First-principles data

Task: estimate the DFT-r2SCAN result for the orthorhombic LaTaO$_4$(010) surface.
Answer: ionization energy 6.52 eV